Calculated properties

* As on Ga's site near the interface of Al2O3 on As-terminated In0.5Ga0.5As(001), 2.2 Å into the In0.5Ga0.5As from interface 2, the lower As-terminated (001) face of In0.5Ga0.5As against Al2O3, at a site bonded to 4 As: TASK (remark: one site in one model; includes a wider rearrangement of the stack; the same calculation in HSE06 missed its lab check) Fermi level position above the In0.5Ga0.5As VBM where the stable charge state changes between +2 and +1 0.06 eV